{"compound": "Y36CrW5O72", "space_group": "P-1", "method": "r2SCAN meta-GGA", "volume [Å^3/atom]": 13.4}
{"compound": "Cu4Al3", "space_group": "Pm", "method": "r2SCAN meta-GGA", "volume [Å^3/atom]": 13.3}
{"compound": "LuNiGa", "space_group": "Pnma", "system": "(101) surface, no spin", "method": "r2SCAN meta-GGA", "surface energy per unit area [J/m^2]": 1.34}
{"compound": "Al5Sb3Te3", "space_group": "Cm", "method": "r2SCAN+rVV10", "incompressibility [GPa]": 42}
{"compound": "ferroelectric LiTaO3", "space_group": "R3c", "system": "(11-26) surface", "method": "r2SCAN+rVV10", "surface energy per unit area [J/m^2]": 1.73}
{"compound": "Cd4BeS5", "space_group": "I-4", "system": "neutral Cd vacancy, Cd-rich chemical potentials", "method": "r2SCAN+rVV10", "formation energy E_f [eV]": 3.98}
{"compound": "Sr2H3I", "space_group": "P-3m1", "method": "r2SCAN+rVV10", "crystallographic density Dx [g/cc]": 4.32, "energy relative to competing phases [meV atom⁻¹]": -3, "cohesion energy [eV per atom]": 3.09}
{"compound": "rutile tin(IV) oxide", "space_group": "P42/mnm", "observed": "band gap = 3.6 eV (bulk)", "method": "HSE06 hybrid DFT", "calculated minimum direct band gap [eV]": 2.92}
{"compound": "AgAs2", "space_group": "C2/c", "method": "r2SCAN meta-GGA", "incompressibility [GPa]": 59}
{"compound": "Y4C7", "space_group": "P21/c", "system": "Na at an interstitial site", "method": "a hydrogen-like model (on r2SCAN's band mass)", "remark": "a hydrogen-like estimate", "donor ionization energy ΔED from the conduction band edge [eV]": 0.00, "depth ΔE of the deepest defect level from the closer of Ec and Ev [eV]": 0.00}
{"compound": "Ti8CN2", "space_group": "C2/m", "method": "r2SCAN meta-GGA", "formation energy per atom [eV per atom]": -0.92}
{"compound": "BeCdSn2P4", "space_group": "I-4", "method": "the study of doping limits (r2SCAN, against HSE06's band edges)", "n-type doping limit below the conduction band minimum [eV]": 0.145, "lowest Fermi level attainable by p-type doping, referenced to the VBM [eV]": 0.22}